{"compound": "InGaZnO4 (amorphous, low density, 5.53 g/cm³)", "system": "O atom (bonded to 2 Ga and 1 Zn; 2.67 Å from the defect) at interstitial H (charge -1; as H on metal; nearest metals In at 1.8 Å, In at 2.3 Å, Ga at 3.2 Å, Zn at 3.5 Å and Ga at 3.5 Å)", "method": "LAK on r²SCAN geometries", "remark": "such values missed their lab check; a learned potential made the glass; usually not the lowest form at this charge", "¹⁷O quadrupole coupling constant (C_Q) [MHz]": 4.77}
{"compound": "non-crystalline In–Ga–Zn oxide with [In]:[Ga]:[Zn] = 1:3:2", "system": "O atom (bonded to 1 In, 1 Ga and 2 Zn; 3.36 Å from the defect) at an O vacancy holding one H (charge -1; as H on metal; the missing O was bonded to 1 In and 2 Ga; nearest metals Ga at 1.8 Å, Ga at 2.0 Å, Ga at 2.8 Å, In at 3.0 Å and Zn at 3.3 Å)", "method": "r²SCAN", "remark": "such values missed their lab check; a learned potential made the glass; metals trap two of the electrons, and in HSE06 such forms are almost never as stable as charge +1; includes a lasting rearrangement of the glass", "¹⁷O quadrupole coupling constant (C_Q) [MHz]": -2.25, "electric-field-gradient (EFG) asymmetry η": 0.24}
{"compound": "non-crystalline In–Ga–Zn oxide with [In]:[Ga]:[Zn] = 10:1:1", "system": "O atom (bonded to 4 In; 3.70 Å from the defect) at an O vacancy (charge +2; the missing O was bonded to 4 In; nearest metals In at 2.2 Å, In at 2.5 Å, In at 2.6 Å, In at 2.6 Å and In at 3.7 Å)", "method": "HSE06 on r²SCAN geometries", "remark": "such values missed their lab check; a learned potential made the glass", "¹⁷O quadrupole coupling constant (C_Q) [MHz]": 1.87}
{"compound": "non-crystalline In–Ga–Zn oxide with [In]:[Ga]:[Zn] = 4:1:1", "system": "O atom (bonded to 4 In at 2.09 to 2.36 Å), pristine structure from quench run 3", "method": "r²SCAN with semicore states", "remark": "such values missed their lab check; a learned potential made the glass", "¹⁷O quadrupole coupling constant (C_Q) [MHz]": 2.44}
{"compound": "amorphous InZnO_x (In/Zn = 1/1)", "system": "O atom (bonded to 3 In and 1 Zn; 3.83 Å from the defect) (the higher in coupling of 2 such) at an O vacancy (charge +2; the missing O was bonded to 4 In; nearest metals In at 1.8 Å, In at 2.3 Å, In at 2.7 Å, In at 2.7 Å and In at 3.4 Å)", "method": "r²SCAN", "remark": "such values missed their lab check; a learned potential made the glass; the structure isn't a minimum in HSE06; includes a lasting rearrangement of the glass; the sign means little, as η is near 1", "¹⁷O quadrupole coupling constant (C_Q) [MHz]": -2.07, "electric-field-gradient (EFG) asymmetry η": 0.99}
{"compound": "non-crystalline In–Ga–Zn oxide with [In]:[Ga]:[Zn] = 4:2:3", "system": "O atom (bonded to 2 In and 1 Zn at 1.89 to 2.09 Å), pristine structure from quench run 2", "method": "HSE06 on r²SCAN geometries", "remark": "such values missed their lab check; a learned potential made the glass", "¹⁷O quadrupole coupling constant (C_Q) [MHz]": 4.34}
{"compound": "non-crystalline In–Ga–Zn oxide with [In]:[Ga]:[Zn] = 3:1:2", "system": "O atom (bonded to 1 In, 1 Ga and 2 Zn at 1.89 to 2.14 Å), pristine structure from quench run 5", "method": "LAK on r²SCAN geometries", "remark": "such values missed their lab check; a learned potential made the glass", "¹⁷O quadrupole coupling constant (C_Q) [MHz]": 2.52}
{"compound": "amorphous InGaO_x (In/Ga = 3/1)", "system": "O atom (bonded to 2 In and 1 Ga at 1.93 to 2.14 Å), pristine structure from quench run 4", "method": "r²SCAN", "remark": "such values missed their lab check; a learned potential made the glass", "¹⁷O quadrupole coupling constant (C_Q) [MHz]": 5.80, "electric-field-gradient (EFG) asymmetry η": 0.28}
{"compound": "non-crystalline In–Ga–Zn oxide with [In]:[Ga]:[Zn] = 2:1:1", "system": "O atom (bonded to 2 Ga and 2 Zn; 3.32 Å from the defect) at interstitial H (charge -1; as H on metal; nearest metals Ga at 1.7 Å, Ga at 1.7 Å, Ga at 2.8 Å, Ga at 3.1 Å and Zn at 3.3 Å)", "method": "HSE06 on r²SCAN geometries", "remark": "such values missed their lab check; a learned potential made the glass; usually not the lowest form at this charge", "¹⁷O quadrupole coupling constant (C_Q) [MHz]": -3.30}
{"compound": "amorphous Ga-Zn oxide (Ga:Zn = 2:1)", "system": "O atom (bonded to 2 Ga and 1 Zn; 3.00 Å from the defect) at interstitial H (charge -1; as a hydroxyl; nearest metals Ga at 2.5 Å, Ga at 2.5 Å, Zn at 2.6 Å, Zn at 2.7 Å and Ga at 3.1 Å)", "method": "HSE06 on r²SCAN geometries", "remark": "such values missed their lab check; a learned potential made the glass; metals trap two of the electrons, and in HSE06 such forms are almost never as stable as charge +1; includes a lasting rearrangement of the glass", "¹⁷O quadrupole coupling constant (C_Q) [MHz]": 5.08}
{"compound": "non-crystalline In–Ga–Zn oxide with [In]:[Ga]:[Zn] = 5:1:3", "system": "O atom (bonded to 1 In, 1 Ga and 2 Zn; to 1 Ga and 2 Zn without the defect; 2.46 Å from the defect) at interstitial H (charge -1; as a hydroxyl; nearest metals Zn at 2.4 Å, Zn at 2.4 Å, In at 2.7 Å, In at 2.7 Å and Ga at 2.7 Å)", "method": "r²SCAN", "remark": "such values missed their lab check; a learned potential made the glass; it may ionize in a larger cell; metals trap two of the electrons, and in HSE06 such forms are almost never as stable as charge +1", "¹⁷O quadrupole coupling constant (C_Q) [MHz]": -2.93, "electric-field-gradient (EFG) asymmetry η": 0.46}
{"compound": "amorphous In2O3", "system": "O atom (bonded to 4 In; 3.35 Å from the defect) at an O vacancy (charge 0; the missing O was bonded to 3 In; nearest metals In at 1.7 Å, In at 2.0 Å, In at 2.6 Å, In at 3.8 Å and In at 3.8 Å)", "method": "HSE06 on r²SCAN geometries", "remark": "such values missed their lab check; a learned potential made the glass; it may ionize in a larger cell; the sign means little, as η is near 1", "¹⁷O quadrupole coupling constant (C_Q) [MHz]": -1.63}